Calculated properties

Compound, Space group, System, Theory, Remark, Result
Ti3MoSi4, #36, "germanium substituting for silicon (site 3 of 3), 6.25% Ge doping", DFT-LDA, -, density of states within about 0.4 eV of the Fermi level 0.594 states/eV per atom
In3BiSe(100) slab, #11, t_film = 13.0 Å, PBEsol+D3(BJ), doubtful: it includes the strain energy of another functional's geometry, surface energy 0.77 J/m²
Mg2Ag3Cd3, #187, "gold substituting for cadmium, 1-in-9 replacement", r2SCAN meta-GGA, -, substitution energy -0.71 eV
HfZrN, #156, "oxygen substituting for nitrogen, 1-in-9 replacement", HSE06 hybrid DFT, doubtful: it includes the strain energy of another functional's geometry, substitution energy -1.52 eV
ordered AlP0.4As0.2Sb0.4, #44, -, B3PW91, -, calculated widest gap near the Fermi level 1.815 eV; calculated gap between filled and empty levels 1.815 eV
ordered ZnS0.125Se0.875, #160, "neutral zinc vacancy (site 8 of 8), 48-atom supercell", PBEsol+D3, "doubtful: the moment doesn't fit the electron count, so bands are partly filled on this k-mesh", net spin moment of the cell 0.692 μB; largest spin moment on one atom 0.063 μB
ordered Sr0.5Ca0.5Pt4B, #191, -, r2SCAN meta-GGA, -, density of states within about 0.4 eV of the Fermi level 0.462 states/eV per atom
MnRh2Ga(110) slab, #225, t_film = 4.2 Å, r2SCAN+rVV10, -, surface energy 2.24 J/m²
HfMoN2(010) slab, #62, t_film = 4.5 Å, rev-vdW-DF2, doubtful: it includes the strain energy of another functional's geometry, surface energy 2.67 J/m²
Ag2CdSiSeTe3, #8, -, DFT (PBEsol), doubtful: the gap is so narrow that the bands may be inverted, hole mass (harmonic mean over directions) 0.276 m_e
Nb2CrMn3Ru6, #12, -, DFT (PBEsol), -, volume 13.8 Å³ per atom
Mg3HgS4, Pmn21, "As substituting for S (site 1 of 3), 1 in 16", HSE06 hybrid DFT, -, calculated widest gap near the Fermi level 1.347 eV; calculated gap between filled and empty levels 1.260 eV; net spin moment of the cell 1 μB; largest spin moment on one atom 0.342 μB
Pt3Ir2Co, #65, -, MACE-MPA-0 (machine-learned potential), -, formation energy 0.05 eV per atom
NbVMo2, #225, "neutral molybdenum-on-niobium antisite defect, 32-atom supercell, elemental reference states", r2SCAN meta-GGA, -, formation energy -0.08 eV
Y9ZrIn6, #1, far configuration, r2SCAN meta-GGA, -, shortest distance between the two Zr atoms 5.754 Å
Y8Si3Te3Se, #166, "neutral hydrogen interstitial defect, 30-atom supercell, elemental reference states", r2SCAN meta-GGA, -, formation energy -0.59 eV
Hf2ZrSSe3Te2, Cm, -, optB88-vdW, doubtful: it includes the strain energy of another functional's geometry, energy of mixing from Hf3SSe3Te2 and Zr3SSe3Te2 in the Cm structure -0.481 meV/atom
GeBiTe3, P-31m, "Sb substituting for Bi, 1 in 6", r2SCAN+D3(BJ), -, lattice constant a 7.347 Å; lattice constant c 7.433 Å; mean distance from the doped site to its 6 nearest neighbours 3.109 Å; change in volume per atom -0.539 %
Mn2IrAl, F-43m, "(110) surface, 6.2 Å film", DFT (PBEsol), -, work function 4.84 eV
BaSrBiSbO6, R3, "Rb substituting for Ba, 1 in 4", DFT (PBEsol), -, substitution energy 3.68 eV
AgAl(100) slab, #129, t_film = 4.3 Å, DFT (PBEsol), doubtful, density of states within about 0.2 eV of the Fermi level 0.401 states/eV per atom
Au2Cu3Zn3, #47, "neutral carbon interstitial defect, 32-atom supercell", N12, -, density of states within about 0.4 eV of the Fermi level 0.269 states/eV per atom
Ti4N5, #87, "vanadium substituting for titanium, 1-in-16 replacement", r2SCAN+SOC, -, density of states within about 0.4 eV of the Fermi level 0.256 states/eV per atom
CaCu11Si, #2, "neutral copper vacancy (next to 10 Cu), 26-atom supercell", DFT-LDA, -, density of states within about 0.4 eV of the Fermi level 0.321 states/eV per atom
Ti3MoC3N, #160, -, DFT (PBEsol), -, density of states within about 0.2 eV of the Fermi level 0.371 states/eV per atom; shear modulus (Hill average) 206.8 GPa; Young's modulus (Hill average) 504.1 GPa; elastic constant C11 569.5 GPa; elastic constant C12 148.4 GPa; elastic constant C13 179.5 GPa
Ta6VC7, #166, -, HSE06 hybrid DFT, -, density of states within about 0.4 eV of the Fermi level 0.287 states/eV per atom
MnAgZn, #129, -, DFT (PBEsol), without LO-TO splitting, highest zone-center phonon frequency 329 cm⁻¹
ordered In0.5Al0.5P0.25Sb0.75, #1, "silicon substituting for antimony (site 1 of 3), 1-in-12 replacement", r2SCAN meta-GGA, -, lattice constant a 4.326 Å; lattice constant b 7.535 Å; lattice constant c 7.594 Å; mean distance from the doped site to its 4 nearest neighbours 2.508 Å; change in volume per atom -1.626 %
Y3Au4Ga2(010) slab, #12, t_film = 6.8 Å, HSE06 hybrid DFT, doubtful: it includes the strain energy of another functional's geometry, surface energy 1.39 J/m²
LiFeHfTiO6, #146, -, PBEsol+SOC, -, net magnetic moment 0.50 μB per atom
MgAuCu2(100) slab, #139, t_film = 3.9 Å, HSE06 hybrid DFT, doubtful: it includes the strain energy of another functional's geometry, surface energy 1.18 J/m²
SrLaCo(100) slab, #63, t_film = 7.8 Å, r2SCAN meta-GGA, doubtful, work function 2.63 eV